Calculated properties

[r2SCAN+rVV10] bare TiN(100) slab, reaction [C4H9S]* + SiH3(NSi2H6) → NSi2H6* + [C4H9S]SiH3 at a full inhibitor layer of butanethiol (bound by BuSH → C4H9S* + ½ H2; 5.6 per nm²), less one molecule per cell,, 1.78 nm² supercell (remark: an unconfirmed saddle; other bonds change too; the reference layer relaxed to a lower form): Bader net atomic charge of the reacting Ti at the saddle point = 1.93 e, Bader net atomic charge of the reacting S at the saddle point = -0.64 e, Bader net atomic charge of the reacting Si at the saddle point = 2.81 e, Bader net atomic charge of the reacting N at the saddle point = -2.35 e